First-principles data

crystal  symmetry  theory  result
AgS2O6Cl2  No. 2  r2SCAN+rVV10 shifted to the HSE06 gap  index of refraction at 589 nm along a principal axis tilted 49° from b 1.72; refractive index at 589 nm at 39° to the c axis 2.12; refractive index n at 8° from [100] (λ = 589 nm) 3.15
VNi4Pd3 intermetallic  No. 139  r2SCAN meta-GGA  imaginary dielectric function ε_2 (interband only) at 0.5 eV 132; imaginary dielectric function ε_2 (interband only) at 0.75 eV 109; imaginary dielectric function ε_2 (interband only) at 1 eV 82; imaginary dielectric function ε_2 (interband only) at 1.25 eV 61; imaginary dielectric function ε_2 (interband only) at 1.5 eV 46; imaginary dielectric function ε_2 (interband only) at 2 eV 29
Mn2Ni5As3  Cmc21  r2SCAN meta-GGA  formation energy per atom -0.28 eV per atom
CPONCl2  No. 14  HSE06 hybrid DFT  calculated direct gap E_g^dir 4.87 eV; calculated band gap with SOC 4.85 eV
Pd7In3  C2/m  r2SCAN meta-GGA  Fermi-level DOS projected onto Pd 4d orbitals (per eV per Pd atom) 0.21; Fermi-level DOS projected onto In 5s orbitals (per eV per In atom) 0.071; Fermi-level DOS projected onto In 5p orbitals (per eV per In atom) 0.26
strontium calcium germanide (Sr2CaGe2)  No. 127  r2SCAN meta-GGA  EFG tensor eigenvalue V_zz for Sr 3.43 ×10²¹ V/m²; η_Q(Sr) 0.53; modulus of the strontium nuclear quadrupole coupling e²Qq/h 25.3 MHz; highest NQR transition frequency for Sr 4.12 MHz; EFG tensor eigenvalue V_zz for Ca 3.10 ×10²¹ V/m²; η_Q(Ca) 0.00
Ti2WGa intermetallic  No. 123  r2SCAN meta-GGA  plasma energy ħω_p 4.20 eV; rms electron group velocity at E_F 4.49 ×10⁵ m/s; ρλ 13.0 ×10⁻¹⁶ Ω m²; ħω_p,min 3.46 eV; maximum Drude plasma frequency 4.53 eV; figure of merit ρλ along the optimal transport axis 11.5 ×10⁻¹⁶ Ω m²
Tl2Pu2Br7  Cmmm  r2SCAN+rVV10  μ_Pu 5.22 μB